DFT results

Within Stillinger-Weber (force field), Cd$_3$Zn$_2$STe$_4$ (space group Cm) is found to have a Voigt–Reuss–Hill shear modulus of 22.50 GPa, a modulus of elasticity (Hill average) of 58.70 GPa, a Hill-averaged Poisson ratio of 0.305, a speed of sound (longitudinal, polycrystalline) of 3.764 km s⁻¹, a shear sound speed (polycrystalline) of 1.995 km s⁻¹ and a θ$_D$ from the mean sound velocity of 214.4 K.

Within DD-RSH-CAM+SOC, orthorhombic bismuth metasilicate (space group Cmc2$_1$) ([001]–[010] shear strain: +1.2%) is found to have a calculated band-gap energy of 4.67 eV.